Computed values

OH-terminated α-cristobalite SiO2(101) with 4.9 single Si-OH groups per nm², band of the antisymmetric Ga-C stretch of CH3 bonded to Ga (one mode per cell) at the reacting site after the step O-SiMe3* + GaMe3 → O-GaMe2* + SiMe4 (earlier: SiMe3(NMe2) binds at O-H and loses NMe2 as HNMe2), lateral cell size 1.6 nm²
functional: r2SCAN+rVV10
remark: such values missed their lab check in r2SCAN+rVV10; the product may have lower forms
harm. freq.: 612 cm^-1
ν̃_harm with H replaced by ²H: 564 cm^-1